Simulation summary

With DFT-r2SCAN, we obtain for a substitutional F dopant (F_C) in diamond (carbon) (in the q = +1 charge state) a shortest F–C interatomic distance of 1.46 Å, a k_stretch(F–C) for the nearest C of 3.9 eV/Å², a distance from F to each of its 2nd to 4th closest C neighbours of 1.95 Å and a k_stretch(F–C) for the 2nd–4th closest C atoms to F of 2.4 eV/Å².